Calculated properties

Calculations on the reaction MoO2Cl2 → MoO2Cl* + Cl* at a full inhibitor layer of 1-octanethiol (bound by OctSH → C8H17S* + ½ H2; 5.6 per nm²) on clean (100) surface of TiN (1.78 nm² cell) with r2SCAN+rVV10 (remark: not checked against measurements; other bonds change too) yield an energy of the adsorbed products relative to the separated reactants of -1.16 eV.

Calculations on the reaction [C2H3O2]* + MoO2(acac)2 → acac* + [C2H3O2]MoO2(acac)* (MoO2(acac)2 = bis(acetylacetonato)dioxomolybdenum) at a full inhibitor layer of acetic acid (bound by AcOH + OH* → C2H3O2* + H2O; 5.4 per nm²) on amorphous Al2O3 with 7.2 OH/nm² (1.11 nm² cell) with r2SCAN+rVV10 (remark: not checked against measurements; one patch of a glass that a learned potential made; the reference layer relaxed to a lower form; the slab has a lower form) yield an energy of the adsorbed products relative to the separated reactants of 0.35 eV.